Si adatom (single, isolated) on monolayer h-BN
functional: HSE06+D3(BJ)//r2SCAN+rVV10
remark: not checked against measurements
adsorption energy relative to the free atom (negative = bound): -0.787 eV

individual W adatom on Cu(100) in the presence of 0.25 ML of coadsorbed Cl
functional: DFT (PBEsol)
remark: the same calculation in r2SCAN+rVV10 missed its lab check on metal adatoms; the adatom is metastable, as it's lower once it enters or rearranges the surface; functionals disagree on its spin; the added element's arrangement is assumed
adsorption energy relative to the free atom (negative = bound): -5.892 eV

single Mo adatom on bare C54-TiSi2(001)
functional: RPBE
remark: the same calculation in r2SCAN+rVV10 missed its lab check on metal adatoms; the adatom is metastable, as it's lower once it enters or rearranges the surface; the thin slab distorts; the surface is metastable, as it has a lower form
adsorption energy relative to the free atom (negative = bound): -3.805 eV

single adsorbed aluminum atom on (0001)-oriented ruthenium strained 3% in biaxial tension
functional: DFT (PBEsol)
remark: the same calculation in r2SCAN+rVV10 missed its lab check on metal adatoms
adsorption energy relative to the free atom (negative = bound): -4.741 eV